Computed values

substitutional Mg at the Mo site 4.6 Å below the Si-terminated (10-11) surface of hexagonal MoSi2 was studied in rev-vdW-DF2, where its vertical position of Mg above the clean surface's outermost atoms equals -4.50 Å, its Mg offset from the lattice site equals 0.06 Å, its nearest-neighbor Mg–Si distance equals 2.60 Å, its nearest-neighbor Mg–Mo distance equals 3.12 Å, its Bader effective charge of Mg equals 1.54 e and its Δr_max (host atoms) equals 0.14 Å.